Calculated properties

When B20 chromium monosilicide is calculated with DFT-PBE, the density of states within about 0.2 eV of the Fermi level is 1.011 states/eV per atom, the spin polarisation near the Fermi level is 11.60 % and the largest spin moment on one atom is 0.443 μB.

We ran DFT-PBE on MnFe6Co (P4/mmm, no. 123) (P4/mmm order with 0% unlike pairs) and found that its magnetic moment is 2.04 μB per atom.

When Si4GeC3 (P-43m, no. 215) (-3% biaxial strain in the (001) plane) is calculated with DFT-PBE, the density is 3.713 g/cm³, the mean distance to the nearest neighbour is 1.976 Å, the shortest distance from C to its first shell of neighbours is 1.943 Å, the longest distance from C to its first shell of neighbours is 1.958 Å and the strain normal to the (001) plane is 2.119 %.

We ran HSE06@PBE on calcite-type zinc carbonate (-3% biaxial strain in the (10-10) plane) and found that its calculated smallest direct gap is 6.742 eV.

When Ti4AlSiC2 (Pm, no. 6) (at 20 GPa) is calculated with DFT-PBEsol, the lattice constant a is 4.573 Å, the lattice constant b is 2.910 Å, the lattice constant c is 7.149 Å, the density is 4.760 g/cm³, the mean distance to the nearest neighbour is 2.104 Å and the shortest distance from C to its first shell of neighbours is 1.995 Å.

When Cs2TlVF6 (Fm-3m) is calculated with DFT-PBEsol, the spin polarisation near the Fermi level is 100 % and the largest spin moment on one atom is 2.062 μB.

We ran DFT-PBE on CsRbO (F-43m, no. 216) (-1.5% biaxial strain in the (001) plane) and found that its volume is 28.7 Å³ per atom.

When Pb2MgSe2Te (P-3m1, no. 164) (+0.8% uniaxial strain along [0001]) is calculated with DFT-PBE, the electron effective mass is 0.22 electron masses.

We ran PET-OMAD-S (machine-learned potential) on Mg2Cd4ZnSe7 (R3m, no. 160) (+1% uniaxial strain along [0001]) and found that its energy relative to the unstrained cell is 0.492 meV/atom and its uniaxial stress, positive in tension is 0.600 GPa.

We ran DFT (LDA) on bismuth thiophosphate (BiPS4) (I-4, no. 82) (on the lattice of InPS4) and found that its elastic constant C11 is 56.12 GPa, its elastic constant C12 is 40.70 GPa, its elastic constant C13 is 39.63 GPa and its elastic constant C33 is 32.98 GPa.

When CoNi2Al3 (P4/mmm) (+1% biaxial strain in the (001) plane) is calculated with DFT (LDA), the density of states within about 0.4 eV of the Fermi level is 0.490 states/eV per atom, the spin polarisation near the Fermi level is 2.20 %, the largest spin moment on one atom is 0.175 μB, the energy relative to the unstrained cell is 1.417 meV/atom and the mean in-plane stress, positive in tension is 1.849 GPa.

When lithium niobite (LiNbO2) (P63/mmc, no. 194) (+1% biaxial strain in the (11-20) plane, other dimensions held) is calculated with GW (G0W0@PBE), the calculated band gap is 2.35 eV.